Computed values

Q: What does r²SCAN-L give for Bi2Sb4Se9 [P-1] (remark: doubtful: it includes the strain energy of another functional's geometry)?
A: The energy of formation is -0.31 eV per atom.